Task: estimate the r²SCAN result for a self-supporting film (orientation (111), thickness 1.82 nm) of Mo [Im-3m, cubic] (20 atomic layers, 300 K, current along [1-21]) (remark: not checked against measurements).
Answer: Sharvin conductance per unit width 9.17 G₀/nm, ballistic Landauer conductance per cross-sectional area G/A 0.390 ×10¹⁵ S/m², ballistic conductance per unit area relative to bulk 0.327 and CRTA conductivity divided by the bulk value at identical τ 0.139

Q: What does HSE give for a Ni interstitial defect in m-HfO2 (charge -1, spin 1/2, about C1 symmetry, nucleus: Hf with 7 O at 2.10 to 2.26 Å and 1 Ni at 2.71 Å, 2.71 Å from the atom with the most spin) (remark: this charge is never the stable one)?
A: The Voronoi spin population of the atom is 0.012 electrons and the integrated d spin density inside the atomic PAW sphere is 0.014 electrons.

Task: estimate the DD-PBE0 on r2SCAN geometries result for interstitial Zn in densified vitreous SiO2 (charge +2, Fermi level at mid-gap, mean over cells' lowest sites) (remark: not checked against measurements; the glass is a bond-switching model).
Answer: solution energy (atomic Zn reference) -0.05 eV

Q: What does rev-vdW-DF2 give for the reaction CH3CH(C)NC(CH3)NCH(CH)CH3* → CH3CH(C)NC(CH3)N* + CH3CHCH* on Co(0001)?
A: The transition-state N–C bond length for the bond being broken is 2.08 Å, the ν_imag of the transition state (magnitude, slab frozen) is 334 cm^-1, the net QTAIM charge on the adsorbate in the transition state is -1.61 e and the zero-point energy correction to the forward activation energy is -0.13 eV.